Calculations on monoclinic Ba₂LaNbO₆ (C2/m, #12) with PBEsol (remark: doubtful: the k-points may have missed a band edge, or a crossing of bands) yield a hole conductivity effective mass (directional harmonic mean) of 3.353 mₑ.
Calculations on tetragonal ordered Sn₀.₇₅Ge₀.₂₅ (P-4m2, #115) (-1.6% biaxial strain in the (001) plane) with PBE yield an out-of-plane strain normal to (001) of 1.471 %.
With PBEsol, we obtain for rhombohedral NaHF₂ (R-3m, #166) (remark: without LO-TO splitting) a highest Γ-point phonon frequency of 1709 cm^-1. As measured, NaHF2 (R-3m) has a highest zone-centre phonon of 1500 cm⁻¹ (A2u, HF2 asymmetric stretch, broad band, vibrational and neutron spectroscopy).
With GW (G0W0 from PBE), we obtain for cubic ordered BaHf₀.₅Zr₀.₅O₃ (Fm-3m, #225) a theoretical band gap Eg of 4.80 eV.